Simulation summary

| formula | case | theory | remark | result |
|---|---|---|---|---|
| gaseous CuC10H21N2 in the saturated vapor over solid Cu2(C10H21N2)2 (C10H21N2 has SMILES CCC(C)N=C(C)[N-]C(C)CC) | molecular crystal, space group C2/c, 2 formula units per primitive cell, an ordered model of a disordered crystal | rev-vdW-DF2 | this method missed its lab check on differences between like compounds; melting and decomposition are ignored; this method overstates metal-organics' vapor pressures, on average over tenfold; the crystal's structure is less sure, from a coarse mesh; a very soft mode may overstate the entropy and pressure; this functional's sublimation energies depend on the pseudopotentials | mole fraction in the saturated vapor at a total pressure of 1 Torr 3e-17 |
| amorphous InGaZnO4 (cooled at 270 K/ps) | In atom (neighbours O at 2.08, 2.16 and 2.25 Å; nearest metal Ga at 3.14 Å; 3.79 Å from the defect) with the most spin in its sphere at an O vacancy holding one H (charge 0; as H on metal; the missing O was bonded to 2 In, 1 Ga and 1 Zn; nearest metals Ga at 1.8 Å, Zn at 2.0 Å, In at 2.3 Å, In at 3.6 Å and In at 3.7 Å) | HSE06 on r2SCAN geometries | not checked against measurements; a learned potential made the glass; this method's Ga and In couplings were 30 to 70% too small in two measured radicals; the isotropic part lacks core polarization; this form is never the stable one in HSE06 | isotropic ¹¹⁵In HFCC 6634 MHz; smallest-magnitude eigenvalue of the In-115 hyperfine matrix 6566 MHz; second-strongest principal hyperfine coupling to the indium-115 nucleus 6569 MHz; principal hyperfine parameter A_ii of ¹¹⁵In (largest in magnitude) 6768 MHz |